DFT (PBEsol) run on TaWMo2P4 (Amm2), +2% biaxial strain in the (001) plane finished: electronic density of states near the Fermi level (within about 0.2 eV) = 0.453 states/eV per atom, ΔE vs. the undeformed cell = 16.26 meV per atom, mean biaxial stress (tension positive) = 8.850 GPa
DFT (PBE) run on La2ScTiO6 (P4/mmm), at 2 GPa finished: electronic density of states near the Fermi level (within about 0.2 eV) = 0.417 states/eV per atom, spin polarization near the Fermi level = 19.05 %